Computed values

According to PBEsol, CuAu-ordered GaAlAs2 [P-4m2] (uniaxial strain ∥ [001]: +0.8%) has a lattice parameter along the a axis of 4.001 Å, a lattice parameter c of 5.705 Å, a calculated density of 4.483 g/cm^3, an avg. NN distance rNN of 2.456 Å, a shortest As–neighbor distance in the first coordination shell of 2.456 Å and a d_max from As to its first coordination shell of 2.458 Å.